* Hf2TiN3 [#12]: vdW-DF-cx DOS near EF (about ±0.4 eV) 0.337 states/eV per atom
* LaNi2P2 [#139]: GGA-PBE DOS near EF (about ±0.4 eV) 0.460 states/eV per atom
* InTe [#139], substitutional P on the Te site (P_Te), +1% equibiaxial strain parallel to (001), P doping level 6.25%: LDA DOS near EF (about ±0.4 eV) 0.403 states/eV per atom
* ZnCdNi4O8 [#216]: LDA DOS near EF (about ±0.4 eV) 0.599 states/eV per atom, spin polarisation in the vicinity of the Fermi level 58.41 %, highest spin magnetic moment among all atomic sites 0.662 μB